First-principles data

PET-OMAD-S (machine-learned potential) gives the (0 1 0) facet of dicopper tin trisulfide (Cu<sub>2</sub>SnS<sub>3</sub>) (No. 9) (11.6 Å thick) a surface energy of 0.4 J/m^2.
SevenNet-l3i5 (machine-learned potential) gives the (1 0 0) TiBrCl surface (No. 129) (6.9 Å thick) a surface energy of -0.1 J/m^2.
DFT-PBEsol predicts that the (1 1 0) MnZn surface (No. 221) (8.3 Å thick) has a surface energy of 1.9 J/m^2.
DFT-PBE gives the (1 1 0) Ti<sub>2</sub>NbN<sub>3</sub> surface (No. 139) (8.6 Å thick) (remark: doubtful: it includes the strain energy of another functional's geometry) a surface energy of 1.1 J/m^2.
r2SCAN+SOC gives the (1 0 0) SnPb<sub>2</sub>CGe<sub>2</sub> surface (No. 119) (8.3 Å thick) (remark: doubtful: it includes the strain energy of another functional's geometry) a surface energy of 0.7 J/m^2.
DFT-PBEsol predicts that the (0001) hcp elemental ruthenium surface (10.6 Å thick) has a surface energy of 3.1 J/m^2.
PET-MAD-S 1.6+D3(BJ) (machine-learned potential) gives the (11-20) surface of YAlN2 (P3m1) (6.9 Å film) a surface energy of 1.2 J/m^2.
DFT-PBE predicts that the (0001) surface of alpha-quartz SiO2 (P3221) (9.1 Å film) (remark: doubtful: it includes the strain energy of another functional's geometry) has a surface energy of 2.2 J/m^2. Experiment gives SiO2 (quartz, P3121) a mean surface energy of 0.78 J/m² (powder).
SevenNet-0 (machine-learned potential) gives the (1 0 0) ordered Mg<sub>0.5</sub>Zn<sub>0.5</sub>F<sub>2</sub> surface (No. 65) (10.1 Å thick) a surface energy of 0.5 J/m^2.
SevenNet-l3i5 (machine-learned potential) predicts that the (10-10) YAl<sub>2</sub>N<sub>3</sub> surface (No. 164) (8.1 Å thick) has a surface energy of 2.2 J/m^2.
LAK gives the (0 0 1) gamma-lithium aluminium oxide surface (4.7 Å thick) (remark: doubtful: it includes the strain energy of another functional's geometry) a surface energy of 1.9 J/m^2.
DFT-PBE predicts that the (100) surface of HfTiO4 (Pmn21) (7.8 Å film) has a surface energy of 0.5 J/m^2.
RPBE gives the (1 1 0) ordered Hf<sub>0.5</sub>Zr<sub>0.5</sub>O<sub>2</sub> surface (No. 88) (5.4 Å thick) (remark: doubtful: it includes the strain energy of another functional's geometry) a surface energy of 1.3 J/m^2.
DFT-PBE predicts that the (010) surface of Ni2GeSi (Pmc21) (5.6 Å film) (remark: doubtful: it includes the strain energy of another functional's geometry) has a surface energy of 2.0 J/m^2.
EAM (force field) gives the (1 1 0) B19 TiAu surface (No. 51) (7.3 Å thick) a surface energy of 1.2 J/m^2.
DFT-PBE gives the (0 0 1) C38-type manganese aluminum germanide surface (17.5 Å thick) (remark: doubtful: it includes the strain energy of another functional's geometry) a surface energy of 1.2 J/m^2.